At the r²SCAN with HSE06 band edges level, N on O's site in BaSnSi3O9 (P-6c2) (site 6k at 0.42 0.28 0.25) (remark: further charges may be stable) shows a zero-phonon energy for electron capture at a centre of charge 0 of 3.13 eV, a Franck–Condon relaxation energy on electron trapping by the 0 charge state of 1.35 eV, a mean energy of the phonons coupled to electron capture by a center of charge 0 of 84 meV, a classical barrier for nonradiative electron capture in the 0 charge state of 0.59 eV, an emission peak energy for radiative electron capture in charge state 0 of 1.78 eV and a 300 K emission peak width (FWHM) for capture of a CBM electron by the 0 charge state of 0.82 eV.